First-principles data

Within r²SCAN, orthorhombic GaLa2Si3 in #44 is found to have a resistivity times mean free path along worst axis of 22.3 ×10⁻¹⁶ Ω m².

Within r²SCAN, monoclinic Rh2La3Ca2 in #12 is found to have a resistivity times mean free path along worst axis of 53.6 ×10⁻¹⁶ Ω m².

tetragonal Ga2Zn2Ba in #139 was studied in r²SCAN, where its resistivity times mean free path along worst axis equals 14.9 ×10⁻¹⁶ Ω m².

tetragonal AuPt2V in #123 was studied in r²SCAN, where its resistivity times mean free path along worst axis equals 17.7 ×10⁻¹⁶ Ω m².